With PBEsol ΔSCF on r2SCAN+rVV10 geometries, we obtain for an F atom (bonded to Mo, and to Hf of the surface) of intact adsorbed MoF6 on fluorinated (-111) face of monoclinic-phase HfO2 carrying 18.3 fluorine atoms per square nanometer (surface concentration Γ = 0.76 nm⁻²) (remark: its lab check passed, but had no case like this; the surface is metastable, as it has a lower form; a bond of the surface opens) a core-level F 1s binding energy (from the vacuum level of the adsorbate-free surface, calibrated to one measured line) of 693.02 eV.